PBEsol gives polar Pca2₁ Hf0.5Zr0.5O2 with cation-site Ta and anion-site N fractions of 3.12% and 1.56% respectively (stress-free, one quasi-random Zr16Hf15TaO63N cell) a mean static permittivity (at fixed strain) of 24.7, a static permittivity along the long axis a (at fixed strain) of 21.5, a static permittivity along b (at fixed strain) of 27.1 and a static permittivity along the polar axis c (at fixed strain) of 25.4.

scalar-relativistic LDA predicts that an isolated neutral Si–Hf atom pair (lowest electronic state found, head-on collision, by centre-of-mass energy) (remark: not checked against measurements; lacks spin-orbit coupling, which matters here) has a distance of closest approach (at 1 eV) of 1.740 Å, a distance of closest approach (at 3 eV) of 1.668 Å, a distance of closest approach (at 10 eV) of 1.503 Å, a distance of closest approach (at 30 eV) of 1.289 Å and a distance of closest approach (at 100 eV) of 1.029 Å.

LC-ωPBE-D3(BJ)/SMD//B3LYP-D4 predicts that the Si(OH)3-NHSiF3 + H2O reaction in aqueous solution (Si–N cleavage, silicon nitride cluster model) (3 further explicit waters, in pure water, associative path) (remark: this method missed its lab check; the change with temperature is unreliable; ωB97M-V's Si-N barriers are far below those from measured etch rates) has a log10 of the Eyring rate per bond in s⁻¹ (80 °C, in pure water) of -1.4 and a log10 of the Eyring rate per bond in s⁻¹ (160 °C, in pure water) of -0.7.

ωB97X-D3(BJ) predicts that gaseous SiH3(OMe) (name: methoxysilane) has a Hirshfeld charge on the Si atom of 0.38 e, a least positive Hirshfeld charge on one lone H on the central Si of -0.08 e, a most positive Hirshfeld charge on one lone H on the central Si of -0.07 e and a Hirshfeld charge on the methoxo ligand of -0.15 e.

r2SCAN+rVV10 gives MoF6 adsorbed on fluorinated α-Al2O3(0001), with 15.3 bridging F per nm² (coverage 0.73 per nm², intact) a shortest nonbonded distance from adsorbate F to surface F of 2.87 Å and a largest change in Mo-F bond length on adsorption of 0.001 Å.

HSE06 predicts that orthorhombic ZrPtGe [Pnma, #62] (r2SCAN structure, axes b < a < c) (remark: its Fermi surface is small, so slight doping could change this greatly) has a mean Fermi velocity of 4.07 ×10⁵ m/s.

ωB97M-V//ωB97X-D3(BJ) predicts that the gas-phase dissociation 4-NCC6H4NH2 → C6H6N (SMILES Nc1cc[c]cc1) + CN (parent molecule: 4-aminobenzonitrile) (remark: not checked against measurements) has a bond dissociation energy at 0 K of 6.20 eV.

r2SCAN+rVV10//rev-vdW-DF2 gives Ta(CH2)(CH3)2Cl2 adsorbed on N-terminated ε-TaN(10-11) (remark: the same calculation in rev-vdW-DF2 missed its lab check) a formation energy (against Ta(s), CH4(g), HCl(g) and H2(g)) of -3.32 eV.

rev-vdW-DF2 predicts that cleavage of iodine from surface-bound CH3I, with CH3 and I both staying adsorbed, on NiSi2(111) terminated by silicon has a C-I distance in the transition state (breaking bond) of 2.55 Å, a magnitude of the transition state's imaginary frequency (rigid slab) of 392 cm-1, a net Bader charge on the adsorbate in the transition state of -0.11 e and a zero-point correction to the forward barrier of -0.03 eV.

RPBE//rev-vdW-DF2 gives the reaction RuO4* → RuO3* + O* on Ru(0001) precovered with 7.9 H per nm² (1.02 nm² cell) (remark: no saddle, as the path falls straight to the products; the top lies below the separated reactants or products) an energy of the proposed path's top relative to the gas-phase reactant of -2.57 eV.

LC-ωPBE-D3(BJ)/SMD//B3LYP-D4 gives acid hydrolysis of the Si–N bond in the silicon nitride cluster model Si(NH2)2F-NH2 by H3O⁺ in aqueous solution (3 further explicit waters, etchant at 1 mol/L, associative path) (remark: this method missed its lab check) a Gibbs energy of the reactant complex relative to the separated reactants (25 °C) of -4.7 kJ/mol, a Gibbs energy of the first transition state relative to the separated reactants (Si-O forms, 25 °C) of 8.7 kJ/mol, a Gibbs energy of the first intermediate relative to the separated reactants (adduct, 25 °C) of -24.2 kJ/mol, a Gibbs energy of the second intermediate relative to the separated reactants (adduct, 25 °C) of -24.2 kJ/mol, a Gibbs energy of the third intermediate relative to the separated reactants (adduct, 25 °C) of -18.0 kJ/mol and a Gibbs energy of the fourth intermediate relative to the separated reactants (adduct, 25 °C) of -82.4 kJ/mol.

rev-vdW-DF2 gives the fragmentation of adsorbed CHOH into CH and OH adspecies on Si-terminated NbSi2(10-12) a C-O distance in the transition state (breaking bond) of 1.95 Å, a magnitude of the transition state's imaginary frequency (rigid slab) of 390 cm-1, a net Bader charge on the adsorbate in the transition state of -1.53 e and a zero-point correction to the forward barrier of -0.06 eV.